Calculated properties

| compound | symmetry | theory | modulus of rigidity (G) [GPa] | Young's modulus (Y) [GPa] | Poisson's ratio ν | volumetric mass density [g/cc] | bulk modulus of elasticity [GPa] | universal anisotropy factor A<sub>U</sub> |
|---|---|---|---|---|---|---|---|---|
| UCoGe | Pnma | r2SCAN meta-GGA | 52.1 | 134 | 0.29 | 11.6 | 103 | 0.24 |